## Si3As4S12 (P-43m)
r2SCAN results
ΔH<sub>f</sub>: -0.24 eV atom⁻¹

## chalcopyrite ZnSiAs<sub>2</sub>
r2SCAN results
ΔH<sub>f</sub>: -0.28 eV atom⁻¹
lab value: formation enthalpy = -92.9 kJ/mol